compound; method; remark; energy at the step's foot relative to the terrace [eV]
single nickel adatom at an A-type step, with its square microfacet, on Ir(111); RPBE; functionals disagree on its spin; -0.956